Simulation summary

[MACE-MPA-0 (machine-learned potential)] Ta7Pd6 (space group R-3m): V/N = 16.7 Å^3/atom